First-principles data

r2SCAN+rVV10 predicts that AlWO$_{4}$ (20$\bar{1}$)/MgB$_{7}$ (011) has a W$_{sep}$ of 2.00 J/m2, a shortest distance across the interface of 1.42 Å and an interface dipole barrier of 0.466 eV.
r2SCAN+rVV10 predicts that P6/mmm TiB2(0001) on P-3m1 CaCd2As2(0001) (remark: this method failed a lab check: work of separation) has a W$_{sep}$ of 2.58 J/m2.
r2SCAN+rVV10 gives BiNbO$_{4}$ (010)/monoclinic HfZrO$_{4}$ (10$\bar{2}$) [ferroelectric hafnia (210)] a W$_{sep}$ of 1.34 J/m2, a shortest distance across the interface of 2.05 Å and an interface dipole barrier of -1.33 eV.
r2SCAN+rVV10 gives CuScO$_{2}$ (11$\bar{2}$0)/CuGaS$_{2}$ (101) a W$_{sep}$ of 1.21 J/m2, a shortest distance across the interface of 1.91 Å and an interface dipole barrier of -1.65 eV.
r2SCAN+rVV10 predicts that LiC (011)/Si (110), lattice match 4 has a W$_{sep}$ of 1.11 J/m2, a shortest distance across the interface of 1.83 Å and an interface dipole barrier of -2.40 eV.
r2SCAN+rVV10 gives ZrB$_{12}$ (111)/Ru (0001) a W$_{sep}$ of 6.05 J/m2, a shortest distance across the interface of 2.14 Å and a work function difference (ZrB$_{12}$ minus Ru) of 1.05 eV.
r2SCAN+rVV10 predicts that ZrS (001)/Cu (111), lattice match 3 has a W$_{sep}$ of 1.42 J/m2, a shortest distance across the interface of 2.36 Å and a work function difference (ZrS minus Cu) of -1.48 eV.
r2SCAN+rVV10 gives Na (110)/PdCoO$_{2}$ (01$\bar{1}$2) a W$_{sep}$ of 1.45 J/m2, a shortest distance across the interface of 2.22 Å and a work function difference (Na minus PdCoO$_{2}$) of -2.20 eV.